{"compound": "C6H10INO2", "space_group": "P-1", "system": "at 2 GPa", "method": "r2SCAN+rVV10", "remark": "doubtful", "hole mass (harmonic mean over directions) [m_e]": 2.779}
{"compound": "orthorhombic Cs2Te3 (cesium telluride)", "space_group": "Cmc21, no. 36", "method": "DFT (r2SCAN)", "hole mass (harmonic mean over directions) [m_e]": 1.253}
{"compound": "half-Heusler TiPtGe", "system": "+1.5% [110] uniaxial strain, lateral dimensions fixed", "method": "DFT (LDA)", "hole mass (harmonic mean over directions) [m_e]": 0.694, "energy relative to the unstrained cell [meV/atom]": 3.176, "uniaxial stress, positive in tension [GPa]": 4.070}
{"compound": "Cs2AlInC4O12", "space_group": "P-1", "method": "SCAN", "remark": "doubtful", "hole mass (harmonic mean over directions) [m_e]": 5.144}
{"compound": "orthorhombic Mg2HgZnSeTe3", "space_group": "Amm2, no. 38", "method": "vdW-DF-C09", "hole mass (harmonic mean over directions) [m_e]": 0.468}
{"compound": "monoclinic C5FeS5", "space_group": "C2/c, no. 15", "method": "rVV10", "hole mass (harmonic mean over directions) [m_e]": 1.853}
{"compound": "Ac2SiCl2", "space_group": "P-3m1", "method": "LDA (VWN)", "remark": "doubtful", "hole mass (harmonic mean over directions) [m_e]": 0.937}
{"compound": "NaGeBiTe3", "space_group": "P3m1", "method": "rMGGAC", "hole mass (harmonic mean over directions) [m_e]": 0.566}
{"compound": "Na2MgH4", "space_group": "I4/mmm", "method": "PBEsol+SOC", "remark": "doubtful", "hole mass (harmonic mean over directions) [m_e]": 0.966}
{"compound": "orthorhombic yttrium chromite (YCrO3)", "space_group": "Pnma, no. 62", "system": "+1.6% [100] uniaxial strain", "experiment": "unstrained YCrO3 (orthorhombic perovskite, Pnma): ordered moment 3 μB (for Cr, neutron diffraction)", "method": "DFT-PBEsol", "remark": "not the ground state", "hole mass (harmonic mean over directions) [m_e]": 2.225, "largest spin moment on one atom [μB]": 2.730, "energy relative to the unstrained cell [meV/atom]": 1.854, "uniaxial stress, positive in tension [GPa]": 3.647}
{"compound": "rhombohedral GdCuO2 (gadolinium copper oxide)", "space_group": "R-3m, no. 166", "method": "DFT (r2SCAN)", "hole mass (harmonic mean over directions) [m_e]": 1.364, "shear modulus (Hill average) [GPa]": 30.61, "Young's modulus (Hill average) [GPa]": 84.90, "elastic constant C11 [GPa]": 184.3, "elastic constant C12 [GPa]": 71.55, "elastic constant C13 [GPa]": 93.49}
{"compound": "monoclinic ScGa2AlN4 (scandium gallium aluminum nitride)", "space_group": "Pm, no. 6", "system": "at 2 GPa", "method": "DFT (r2SCAN)", "remark": "doubtful", "hole mass (harmonic mean over directions) [m_e]": 0.661}
{"compound": "CdHgZn4O6", "space_group": "P3m1", "method": "HLE16", "hole mass (harmonic mean over directions) [m_e]": 1.431}
{"compound": "trigonal MgCd3Zn2S6 (magnesium cadmium zinc sulfide)", "space_group": "P3m1, no. 156", "system": "(11-20) plane strained biaxially by -2%", "method": "DFT (LDA)", "hole mass (harmonic mean over directions) [m_e]": 0.487}
{"compound": "CS2", "space_group": "P42/mnm", "system": "at 2 GPa", "method": "r2SCAN+rVV10", "remark": "doubtful", "hole mass (harmonic mean over directions) [m_e]": 0.759}
{"compound": "Pb4MgSeTe4", "space_group": "I4/mmm", "method": "SCAN+rVV10", "hole mass (harmonic mean over directions) [m_e]": 0.125}
{"compound": "monoclinic SrCa2PbTe4 (strontium calcium lead telluride)", "space_group": "P2/m, no. 10", "method": "TASK", "hole mass (harmonic mean over directions) [m_e]": 0.927}
{"compound": "monoclinic SnGeSSe", "space_group": "Pm, no. 6", "system": "shear strain of +1.5% between the [100] and [001] directions", "method": "GLLB-SC", "hole mass (harmonic mean over directions) [m_e]": 0.845}
{"compound": "C5H10N2Se2", "space_group": "C2/c", "system": "on the lattice of C5H10N2S2", "method": "rVV10", "hole mass (harmonic mean over directions) [m_e]": 2.942}
{"compound": "MgCd2Te3", "space_group": "C2", "system": "+4.5% shear strain between [100] and [010]", "method": "TASK", "hole mass (harmonic mean over directions) [m_e]": 0.430}
{"compound": "orthorhombic KBiHf2O6 (potassium bismuth hafnium oxide)", "space_group": "Amm2, no. 38", "method": "r2SCAN+rVV10", "hole mass (harmonic mean over directions) [m_e]": 1.743}
{"compound": "C12H6Te6", "space_group": "C2/c", "method": "vdW-DF3-opt1", "hole mass (harmonic mean over directions) [m_e]": 0.909}
{"compound": "SrHOF", "space_group": "P63mc", "system": "+1.5% shear strain between [1-100] and [11-20]", "method": "DFT (r2SCAN)", "remark": "doubtful", "hole mass (harmonic mean over directions) [m_e]": 7.122}
{"compound": "monoclinic AgZnGaS3 (silver zinc gallium sulfide)", "space_group": "Cm, no. 8", "method": "mBJ", "remark": "doubtful", "hole mass (harmonic mean over directions) [m_e]": 1.485}